Task: estimate the LC-ωPBE result for Mg2CdZnSe4 (I-42m).
Answer: calculated energy gap 7.4 eV

Task: estimate the rVV10 result for HfSn$_{2}$Se$_{6}$ (C2/m) (using the TiSn$_{2}$Se$_{6}$ cell parameters).
Answer: N(E) within ~0.2 eV of E$_{F}$ 0.206 states/eV per atom

Q: What does r2SCAN give for KCaI2Br (P1) (+3% biaxial strain in the (001) plane, other dimensions held)?
A: The calculated energy gap is 4.6 eV.

Task: estimate the r²SCAN+rVV10 result for AuCu2Al (Pmmm) (on the lattice of AuCu2Zn).
Answer: N(E) within ~0.2 eV of E$_{F}$ 0.281 states/eV per atom and avg. Fermi velocity v$_{F}$ 10.19 10⁵ m/s

Task: estimate the PET-MAD-S 1.6 (machine-learned potential) result for ZrTi$_{3}$Zn$_{4}$ (P4mm) (remark: without LO-TO splitting).
Answer: highest optical phonon frequency at Γ 249 cm-1

Q: What does PET-OMat-S+D3(BJ) (machine-learned potential) give for P2Se (P21/m) (remark: without LO-TO splitting)?
A: The highest optical phonon frequency at Γ is 459 cm-1.

Q: What does r2SCAN give for Ir$_{2}$CuNi (I$\bar{4}$m2)?
A: The frequency of the lowest Γ-point optical mode (negative values denote imaginary frequencies) is 139.6 cm-1.

Q: What does HSE06 give for HfNi$_{4}$Au (F$\bar{4}$3m)?
A: The N(E) within ~0.2 eV of E$_{F}$ is 0.420 states/eV per atom.

Q: What does HSE12s give for Ca$_{2}$InSn (P4/mmm) (remark: doubtful)?
A: The avg. Fermi velocity v$_{F}$ is 7.561 10⁵ m/s.

Task: estimate the PBEsol result for Au2PbSb2 (C2/m).
Answer: N(E) within ~0.4 eV of E$_{F}$ 0.502 states/eV per atom and Γ-point frequency of the computational cell's topmost phonon branch 127.6 cm-1

Task: estimate the PBEsol result for Mg$_{4}$Se$_{3}$S (Pm$\bar{3}$m).
Answer: theoretical density 3.895 g/cc, average nearest-neighbor distance 2.692 Å, average bond length from S to its 6 closest atoms 2.692 Å and average bond length from Se to its 6 closest atoms 2.692 Å

Q: What does r²SCAN+D3(BJ) give for SbPTeSe2 (Cm)?
A: The mean first-shell distance at the P site is 2.361 Å.

Q: What does PBEsol give for In$_{5}$Al$_{2}$P$_{4}$As$_{3}$ (R3m) (remark: without LO-TO splitting)?
A: The highest optical phonon frequency at Γ is 428 cm-1.

Q: What does MACE-MPA-0 (machine-learned potential) give for K$_{4}$GaI$_{5}$ (I4)?
A: The second-order elastic constant C$_{44}$ is 3.92 GPa, the Hill-averaged Poisson ratio is 0.278, the longitudinal sound speed in the polycrystalline material is 2.418 km s⁻¹, the isotropic aggregate V$_{S}$ is 1.340 km s⁻¹ and the elastic Debye temperature θ$_{D}$ is 125.0 K.

Task: estimate the PET-MAD-S 1.6 (machine-learned potential) result for InAlPSb (Pmm2) (at 1 GPa).
Answer: mean κ$_{lat}$ (T = 300 K) 19.39 W/mK and direction-averaged lattice contribution to the thermal conductivity at 300 K with every element isotopically pure 19.56 W/mK

Q: What does PBEsol give for Zn4SSeTe2 (I-42m)?
A: The volume per atom is 24 Å3/atom.

Task: estimate the HSE06 result for Sr2Fe2OSe2F2 (I4/mmm) (at 12 GPa).
Answer: volume per atom 15 Å3/atom

Q: What does LDA give for Hf$_{4}$TaW$_{3}$Si$_{4}$ (I$\bar{4}$2m) ((001) plane strained biaxially by -0.75%)?
A: The N(E) within ~0.4 eV of E$_{F}$ is 0.479 states/eV per atom.

Q: What does PET-OMat-S (machine-learned potential) give for Mo$_{5}$Pt (Cmmm)?
A: The frequency of the lowest Γ-point optical mode (negative values denote imaginary frequencies) is 49.08 cm-1.

Q: What does PBEsol give for Mg2HfO4 (C2/m)?
A: The ΔE$_{f}$ is -3.0 eV atom⁻¹.

Task: estimate the r2SCAN result for Li2Mg2AsP (P-4m2) (1 + 1 superlattice).
Answer: mean κ$_{lat}$ (T = 300 K) 7.816 W/mK, phonon thermal conductivity κ$_{ph}$ in the plane normal to c at 300 K 8.063 W/mK, phonon thermal conductivity along the c-axis at 300 K 7.323 W/mK and direction-averaged lattice contribution to the thermal conductivity at 300 K with every element isotopically pure 7.998 W/mK

Task: estimate the PBEsol result for Li$_{2}$AlO$_{2}$F (P$\bar{3}$m1).
Answer: directionally averaged long-wavelength refractive index 1.659 and linear birefringence (e-ray index minus o-ray index) -0.061

Task: estimate the r²SCAN+rVV10 result for InGaTe2 (P3m1).
Answer: volume per atom 33 Å3/atom

Q: What does HSE06 give for GaAlSSe$_{2}$ (Cc) ((001) plane strained biaxially by -1.5%)?
A: The lattice parameter a is 6.525 Å, the lattice constant b is 11.51 Å, the lattice parameter c is 6.686 Å, the theoretical density is 3.994 g/cc, the average nearest-neighbor distance is 2.285 Å and the smallest first-neighbour distance of aluminum is 2.187 Å.